Calculated properties

Task: estimate the DFT-PBE result for trigonal MnNi₂O₃ (space group P-3m1).
Answer: formation energy per atom -0.79 eV atom⁻¹

Task: estimate the DFT-PBE result for tetragonal Ba₂HfMnO₆ (space group P4/mmm) (remark: not the ground state).
Answer: formation energy per atom -2.75 eV atom⁻¹

Q: What does r2SCAN+D3(BJ)-ATM give for NaLaZr2O6 (space group Fm-3m)?
A: The formation energy per atom is -3.36 eV atom⁻¹.

Task: estimate the DFT-PBE result for orthorhombic HgPb₂Te₃ (space group Immm).
Answer: formation energy per atom -0.25 eV atom⁻¹

Q: What does MACE-MPA-0 (machine-learned potential) give for Pb2HfRuO6 (space group P4/mmm)?
A: The formation energy per atom is -1.89 eV atom⁻¹.

Q: What does DFT-PBE give for B2 AuZn (space group Pm-3m)?
A: The formation energy per atom is -0.21 eV atom⁻¹.
Experimentally, it has a formation enthalpy of -46.1 kJ/mol (298 K).

Task: estimate the MS2 result for orthorhombic O₄SiTi (space group Cmmm) (remark: doubtful: it includes the strain energy of another functional's geometry).
Answer: formation energy per atom -2.81 eV atom⁻¹

Task: estimate the LAK result for trigonal ordered Zr₅Al₀.₅Ga₀.₅Si₃ (space group P-31m) (remark: doubtful: it includes the strain energy of another functional's geometry).
Answer: formation energy per atom -0.69 eV atom⁻¹